First-principles data

formula & case & theory & remark & result \\
\hline
magnesium-doped HfO2, monoclinic P21/c polymorph, 3.12% cation-site substitution, 1.56% of O sites vacant as compensation & epitaxially strained to the (111) plane of the polar phase at +2% biaxial strain, in its own lowest-energy orientation, single Hf31MgO63 SQS & HSE06 on r2SCAN+rVV10 geometries & not checked against measurements & calculated band gap Eg (counting any defect levels) 5.5 eV \\
pristine C54-TiSi2(001) & tricarbonyl(cycloheptatriene)molybdenum adsorbed, 1.57 nm² supercell & r2SCAN+rVV10 & not checked against measurements; a lower, reacted state exists; includes a rearrangement of the surface; the adsorbed molecule has a nearly broken bond; the slab has a lower form & adsorption energy of the intact molecule, negative when bound -3.21 eV \\
Si(100)-(2×1), with one OH and one H on each dimer, and every OH on the same side of the row & F atom (bonded to Si of the surface; one of 2 alike) of reacted SF6 (split into F4S (with no bond to the surface) and 2 × F (on Si)), coverage 0.85 per nm² & HSE06 ΔSCF on r2SCAN+rVV10 geometries & its lab check passed, but had no case like this; other products may be lower & binding energy Eb of the fluorine 1s level with respect to the vacuum level of the surface without adsorbates (calibrated to one measured line) 690.10 eV \\
argutite (GeO2) & H interstitial (H_i), charge +1, Cs symmetry, local vibrational mode: the highest of 4, mainly a stretch of O-H & RPBE at r2SCAN's lattice & rough, as the stretch pulls hard on its neighbours & harmonic frequency 3129 cm^-1 \\